Calculated properties

With PET-OMAD-S (machine-learned potential), we obtain for NbPdSi (Pnma) (-2.4% biaxial strain in the (010) plane) a mean atomic volume of 14 Å3/atom.
Calculations on an isolated sheet of Sn₄Se₃Te (with the lattice vectors of Ge₄Se₃Te) with HSE06 (remark: doubtful: the cells may differ in a second way, such as a distortion that only some of them made, so their differences needn't come from the stated change) yield an electron affinity χ of 3.2 eV.
Calculations on AuNaS (Cmcm) with HSE06 yield a theoretical direct band gap of 3.215 eV.
With MACE-MPA-0 (machine-learned potential), we obtain for Sc4Li3Zn (P4/mmm) (on the lattice of Sc4Pd3Zn) an elastic constant C44 of 32.31 GPa, a VRH Poisson's ratio of 0.349, a polycrystalline longitudinal sound velocity of 5.354 km s⁻¹, a polycrystalline transverse sound velocity of 2.578 km s⁻¹ and a θ_D^el of 327.7 K.
With HSEsol, we obtain for NaSbSe₂ (R-3m, no. 166) a theoretical direct band gap of 1.415 eV. As measured, NaSbSe2 (Fm-3m) has a band gap of 1.3 eV (298 K, approximate).
Calculations on C₁₀H₆Ga₂F₄N₄ (C2/m, no. 12) (+3% strain along the [001] axis, no transverse cell relaxation) with HSE06+D3(BJ) (remark: doubtful) yield a directionally averaged hole effective mass (harmonic mean) of 3.038 m₀.
Calculations on Co3Cu3Al2 (Amm2) (+1.5% biaxial strain in the (001) plane) with EAM (force field) yield a strain energy of 2.158 meV/atom and a mean in-plane stress σ_∥ (positive = tensile) of 1.771 GPa.
With MS-PBEl, we obtain for Hf₂Zr₂S₅Te₃ (Pm, no. 6) (uniaxial strain ε = -3.6% along [001]) an average DOS within approximately ±0.4 eV of the Fermi level of 0.157 states/eV per atom.
Calculations on MgPb₂SnTe₃S (Pm, no. 6) with HSE06 yield a theoretical direct band gap of 0.915 eV and a directionally averaged hole effective mass (harmonic mean) of 0.168 m₀.
With BEEF-vdW, we obtain for B₃N₂P (Fmm2, no. 42) (under 3 GPa pressure) a median optical transition energy of 4.317 eV.
Calculations on CeAuOS (Cmme) (+3.6% shear strain between [010] and [001]) with OFR2 (remark: doubtful: the cells may be in different spin or electronic states, so their differences needn't come from the stated change) yield a magnetization M of 0.2 μB per atom.
With MACE-MPA-0+D3(BJ) (machine-learned potential), we obtain for AgBGeSe₄ (I-4, no. 82) a lowest optical-branch frequency at the BZ center (negative for an imaginary mode) of 53.26 cm^-1.
Calculations on NaBaCoH₆ (F-43m, no. 216) (shear strain of +2.25% between the [110] and [001] directions) with r2SCAN yield a theoretical direct band gap of 2.459 eV.
With PBEsol, we obtain for CsRbH₂ (P4/mmm, no. 123) (-2.4% equibiaxial strain in (110)) a mean atomic volume of 23 Å3/atom.
With DD-r2SCANH+SOC, we obtain for RbAu₂PSe₄ (I222, no. 23) a theoretical band gap E_g of 2.7 eV.
Calculations on Sr3IrO6 (Fm-3m) with r2SCAN yield a mean atomic volume of 15 Å3/atom.
Calculations on Ti₈Ir (I4/mmm, no. 139) (under 12 GPa pressure) with MS0 yield an average DOS within approximately ±0.2 eV of the Fermi level of 1.535 states/eV per atom.
Calculations on Pt₅Pd₇ (Cm, no. 8) with EAM (force field) yield a mean atomic volume of 15 Å3/atom.
With r2SCAN, we obtain for Zr₃Se (Cmcm, no. 63) (with the lattice vectors of Ti₃Se) an average nearest-neighbor distance of 2.589 Å and a mean first-shell distance at the Zr site of 2.845 Å.
With PBEsol+SOC, we obtain for TiAu₂In (P4/mmm, no. 123) a magnetization M of 0.2 μB per atom.
Calculations on Bi₃GaS₃Te₃ (Pm, no. 6) with r2SCAN yield a median optical transition energy of 3.119 eV.
With EAM (force field), we obtain for Co₂Pt₃Ni₂ (R3m, no. 160) a lowest optical-branch frequency at the BZ center (negative for an imaginary mode) of 37.48 cm^-1.
Calculations on In2Se (Fmm2) with PET-OMat-S (machine-learned potential) yield a mean atomic volume of 30 Å3/atom.
Calculations on C₈H₈N₄O₂ (P2₁/c, no. 14) (under 1.5 GPa pressure) with DD-RSH-CAM yield a theoretical direct band gap of 7.359 eV.